Computed values

r2SCAN meta-GGA run on BaAuSn₃ (I4mm, No. 107) finished: intrinsic resistivity at 300 K = 20.0 μΩ·cm
r2SCAN meta-GGA run on Tm₂Au₂Sn (P4₂/mnm, No. 136) finished: intrinsic resistivity at 300 K = 39.0 μΩ·cm
r2SCAN meta-GGA run on krutaite (CuSe₂) finished: intrinsic resistivity at 300 K = 55.0 μΩ·cm
DFT (PBEsol) run on FeNi₃ (I4/mmm, No. 139) finished: intrinsic resistivity at 300 K = 2.1 μΩ·cm
PBEsol+SOC run on Heusler ScNi₂Sn (Fm3̄m, No. 225) finished: intrinsic resistivity at 300 K = 41.0 μΩ·cm
r2SCAN meta-GGA run on CaZnSn (P63mc) finished: intrinsic resistivity at 300 K = 38.0 μΩ·cm
r2SCAN meta-GGA run on Y5MgAg4 (P4/mmm) finished: intrinsic resistivity at 300 K = 30.0 μΩ·cm
PBEsol+SOC run on Mg₄RuIrGe₂ (P6̄m2, No. 187) finished: intrinsic resistivity at 300 K = 30.0 μΩ·cm